DFT results

dielectric-dependent r2SCAN hybrid on r2SCAN geometries run on AlP (aluminum phosphide) (F-43m), 30° Shockley partials, Burgers vector 1/6⟨112⟩, line along ⟨110⟩, glide plane (111), core structure: glide set, with its core atoms paired along the line, dipole array with cores 19 Å apart (remark: the same calculation in HSE06 missed its lab check) finished: highest occupied level relative to the bulk VBM, over both cores (bulk band gap 2.58 eV) = 1.10 eV, E_LUMO − E_VBM(bulk), lowest over both cores (bulk Eg = 2.58 eV) = 2.55 eV
dielectric-dependent r2SCAN hybrid on r2SCAN geometries run on Ge (Fd-3m), 90° Shockley partial, Burgers vector 1/6⟨112⟩, line along ⟨110⟩, glide plane (111), core structure: glide set, with the double-period reconstruction, dipole array with cores 20 Å apart (remark: the same calculation in HSE06 missed its lab check) finished: topmost filled level measured from the top of the bulk valence band, at a bulk gap of 0.59 eV = 0.03 eV, lowest unoccupied level relative to the bulk VBM (bulk band gap 0.59 eV) = 0.46 eV
r²SCAN run on GaP (F-43m), Lomer edge dislocation, Burgers vector 1/2⟨110⟩, line along ⟨110⟩, glide plane (001), core structure: 5/7 ring, dipole array with cores 19 Å apart (remark: the same calculation in HSE06 missed its lab check; the crystal between the cell's cores is strongly sheared) finished: highest occupied level relative to the bulk VBM, over both cores (bulk band gap 1.85 eV) = 0.34 eV, E_LUMO − E_VBM(bulk), lowest over both cores (bulk Eg = 1.85 eV) = 1.14 eV
HSE06 on r2SCAN geometries run on C (carbon) (Fd-3m), perfect a/2⟨110⟩ edge dislocation with a ⟨110⟩ line on {001}, Burgers vector 1/2⟨110⟩, line along ⟨110⟩, glide plane (001), core structure: 5/7 ring, dipole array with cores 12 Å apart (remark: this method missed its lab check; the crystal between the cell's cores is strongly sheared) finished: topmost filled level measured from the top of the bulk valence band, at a bulk gap of 5.29 eV = 0.03 eV, lowest unoccupied level relative to the bulk VBM (bulk band gap 5.29 eV) = 4.49 eV
HSE06 on r2SCAN geometries run on InP (indium phosphide) (F-43m), 30° Shockley partials, Burgers vector 1/6⟨112⟩, line along ⟨110⟩, glide plane (111), core structure: glide set, with its core atoms paired along the line, dipole array with cores 20 Å apart (remark: this method missed its lab check) finished: highest occupied level relative to the bulk VBM, over both cores (bulk band gap 1.36 eV) = 0.55 eV, E_LUMO − E_VBM(bulk), lowest over both cores (bulk Eg = 1.36 eV) = 1.32 eV
dielectric-dependent r2SCAN hybrid on r2SCAN geometries run on SiC (F-43m), perfect screw dislocation, Burgers vector 1/2⟨110⟩, line along ⟨110⟩, core structure: glide set, reconstructed with a double period, dipole array with cores 15 Å apart (remark: the same calculation in HSE06 missed its lab check) finished: topmost filled level measured from the top of the bulk valence band, at a bulk gap of 2.6 eV = 0.28 eV, lowest unoccupied level relative to the bulk VBM (bulk band gap 2.6 eV) = 2.60 eV
dielectric-dependent r2SCAN hybrid on r2SCAN geometries run on ZnSe (zinc selenide) (F-43m), full screw dislocation, Burgers vector 1/2⟨110⟩, line along ⟨110⟩, core structure: shuffle set, in the middle of a six-membered ring, dipole array with cores 20 Å apart (remark: the same calculation in HSE06 missed its lab check) finished: topmost filled level measured from the top of the bulk valence band, at a bulk gap of 2.83 eV = 0.14 eV, lowest unoccupied level relative to the bulk VBM (bulk band gap 2.83 eV) = 2.66 eV
r²SCAN run on GaN (P63mc), threading edge (a-type) dislocation, Burgers vector 1/3⟨11-20⟩, line along [0001], glide plane (1-100), core structure: 5/7 ring, dipole array with cores 17 Å apart (remark: the same calculation in HSE06 missed its lab check) finished: topmost filled level measured from the top of the bulk valence band, at a bulk gap of 2.37 eV = 1.14 eV, lowest unoccupied level relative to the bulk VBM (bulk band gap 2.37 eV) = 2.21 eV
r²SCAN run on BP (boron phosphide) (F-43m), perfect a/2⟨110⟩ edge dislocation with a ⟨110⟩ line on {001}, Burgers vector 1/2⟨110⟩, line along ⟨110⟩, glide plane (001), core structure: 5/7 ring, dipole array with cores 15 Å apart (remark: the same calculation in HSE06 missed its lab check; the crystal between the cell's cores is strongly sheared) finished: highest occupied level relative to the bulk VBM, over both cores (bulk band gap 1.42 eV) = 0.28 eV, E_LUMO − E_VBM(bulk), lowest over both cores (bulk Eg = 1.42 eV) = 0.73 eV
HSE06 on r2SCAN geometries run on InAs (indium arsenide) (F-43m), vacancy-type Frank partial dislocation, Burgers vector 1/3⟨111⟩, line along ⟨110⟩, fault plane (111), lowest core structure found, dipole array with cores 16 Å apart (remark: this method missed its lab check; the cell has little or no gap, so it may not be converged) finished: highest occupied level relative to the bulk VBM, over both cores (bulk band gap 0.36 eV) = 0.40 eV, E_LUMO − E_VBM(bulk), lowest over both cores (bulk Eg = 0.36 eV) = 0.54 eV
HSE06 on r2SCAN geometries run on BN (boron nitride) (F-43m), full screw dislocation, Burgers vector 1/2⟨110⟩, line along ⟨110⟩, lowest core structure found, dipole array with cores 13 Å apart (remark: this method missed its lab check) finished: topmost filled level measured from the top of the bulk valence band, at a bulk gap of 5.79 eV = 1.71 eV, lowest unoccupied level relative to the bulk VBM (bulk band gap 5.79 eV) = 4.51 eV
HSE06 on r2SCAN geometries run on CdTe (cadmium telluride) (F-43m), full screw dislocation, Burgers vector 1/2⟨110⟩, line along ⟨110⟩, core structure: shuffle set, in the middle of a six-membered ring, dipole array with cores 23 Å apart (remark: this method missed its lab check) finished: topmost filled level measured from the top of the bulk valence band, at a bulk gap of 1.52 eV = 0.12 eV, lowest unoccupied level relative to the bulk VBM (bulk band gap 1.52 eV) = 1.41 eV
LAK on r2SCAN geometries run on InN (indium nitride) (P63mc), perfect 1/3⟨11-20⟩ basal screw dislocation, Burgers vector 1/3⟨11-20⟩, line along ⟨11-20⟩, core structure: glide set, reconstructed with a double period, dipole array with cores 17 Å apart (remark: the same calculation in HSE06 missed its lab check; a filled level lies in the conduction band, which a lone core would probably empty) finished: topmost filled level measured from the top of the bulk valence band, at a bulk gap of 0.23 eV = 0.48 eV, lowest unoccupied level relative to the bulk VBM (bulk band gap 0.23 eV) = 0.68 eV
HSE06 on r2SCAN geometries run on BAs (boron arsenide) (F-43m), full screw dislocation, Burgers vector 1/2⟨110⟩, line along ⟨110⟩, core structure: shuffle set, in the middle of a six-membered ring, dipole array with cores 17 Å apart (remark: this method missed its lab check) finished: topmost filled level measured from the top of the bulk valence band, at a bulk gap of 1.84 eV = 0.16 eV, lowest unoccupied level relative to the bulk VBM (bulk band gap 1.84 eV) = 1.30 eV
dielectric-dependent r2SCAN hybrid on r2SCAN geometries run on ZnTe (F-43m), Frank partial of vacancy type, Burgers vector 1/3⟨111⟩, line along ⟨110⟩, fault plane (111), lowest core structure found, dipole array with cores 20 Å apart (remark: the same calculation in HSE06 missed its lab check) finished: highest occupied level relative to the bulk VBM, over both cores (bulk band gap 2.5 eV) = 0.86 eV, E_LUMO − E_VBM(bulk), lowest over both cores (bulk Eg = 2.5 eV) = 1.81 eV
HSE06 on r2SCAN geometries run on AlAs (aluminum arsenide) (F-43m), full screw dislocation, Burgers vector 1/2⟨110⟩, line along ⟨110⟩, core structure: shuffle set, in the middle of a six-membered ring, dipole array with cores 20 Å apart (remark: this method missed its lab check) finished: topmost filled level measured from the top of the bulk valence band, at a bulk gap of 2.09 eV = 0.25 eV, lowest unoccupied level relative to the bulk VBM (bulk band gap 2.09 eV) = 1.95 eV